Within DFT (r2SCAN), orthorhombic CuBe₂BS₄ (Pmn2₁) (temperature: 300) is found to have a r2SCAN BTE lattice thermal conductivity along c at 300 K of 19.55 W m⁻¹ K⁻¹. Within hybrid DFT (HSE06), monoclinic Zn₃In₈Sn₃N₁₄ (P2₁) is found to have a computed bandgap of 0.96 eV.